We ran PBEsol on orthorhombic Cu3Ag3Co2 [#38] and found that its cell length a is 2.667 Å, its b-axis lattice constant is 11.79 Å, its c-axis lattice parameter is 6.707 Å, its theoretical density is 9.957 g/cc, its average distance from each atom to its closest neighbor is 2.530 Å and its smallest first-neighbour distance of silver is 2.637 Å.
We ran r2SCAN on Ca2LaYAl4Si4 [C2/m] and found that its mean atomic volume is 22.0 Å³ per atom.